Formula  Space group  Theory  Result
NaSc2Ti6Mo2N11  R-3m, rhombohedral  DFT (r2SCAN)  volumetric mass density 5.60 g cm⁻³; formation energy with respect to competing phases 25 meV atom⁻¹; E$_{coh}$ 6.20 eV/atom; total DOS at the Fermi energy 0.31 per eV per atom
monoclinic Ti$_6$VMnC$_8$  P2/m  DFT (r2SCAN)  volumetric mass density 5.19 g cm⁻³; E$_{coh}$ 6.83 eV/atom; total DOS at the Fermi energy 0.205 per eV per atom
orthorhombic MnCoGe  Ima2  DFT (r2SCAN)  volumetric mass density 7.97 g cm⁻³; formation energy with respect to competing phases -9 meV atom⁻¹; E$_{coh}$ 4.19 eV/atom; total DOS at the Fermi energy 0.29 per eV per atom
rhombohedral PbLa$_6$HfO$_{12}$  R$\bar{3}$  r²SCAN+rVV10  volumetric mass density 6.68 g cm⁻³; formation energy with respect to competing phases 65 meV atom⁻¹; E$_{coh}$ 6.94 eV/atom
rhombohedral Ca$_5$In$_2$Te$_6$  R$\bar{3}$m  DFT (r2SCAN)  volumetric mass density 4.70 g cm⁻³; formation energy with respect to competing phases 23 meV atom⁻¹; E$_{coh}$ 3.75 eV/atom
monoclinic Li$_2$Ca$_6$Mg$_3$ZrS$_{12}$  C2/m  r²SCAN+rVV10  volumetric mass density 2.76 g cm⁻³; formation energy with respect to competing phases 34 meV atom⁻¹; E$_{coh}$ 4.77 eV/atom
Ru3IrGa3Si2  I4mm  DFT (r2SCAN)  volumetric mass density 10.48 g cm⁻³; formation energy with respect to competing phases 83 meV atom⁻¹; E$_{coh}$ 5.36 eV/atom; total DOS at the Fermi energy 0.25 per eV per atom
monoclinic TlDyP$_2$Se$_6$  P2$_1$  r²SCAN+rVV10  volumetric mass density 5.81 g cm⁻³; formation energy with respect to competing phases -44 meV atom⁻¹